Calculated properties

Within DFT-r2SCAN, GaTaNb₄O₁₂ (space group Cmmm, orthorhombic) is found to have a density of 6.52 g/cm³, a cohesive energy of 6.64 eV/atom and a states at Fermi level of 0.199 per eV per atom. In2TeS4 (space group I4/m) was studied in r2SCAN+rVV10, where its depth of the self-trapped hole's level equals 0.78 eV and its hole self-trapping energy equals 0.24 eV.